Simulation summary

- polar orthorhombic hafnium oxide (Pca21), nearest-neighbor Mg_Hf–Ta_Hf pair: HSE (remark: the host may rearrange around Mg_Hf–Ta_Hf(+1); the host may rearrange around Mg_Hf(0)) association energy (> 0 is attractive) for Mg_Hf^× + Ta_Hf^• ⇌ (Mg_Hf–Ta_Hf)^• 0.67 eV